Calculated properties

At the r²SCAN with semicore states level, a Ga atom (bonded to 5 O at 1.87 to 2.07 Å) in amorphous InGaZnO4 (cooled at 3 K/ps) (defect-free, quenched sample 4) (remark: such values missed their lab check; a learned potential made the glass) shows a ⁷¹Ga quadrupole coupling constant (C_Q) of 9.3 MHz.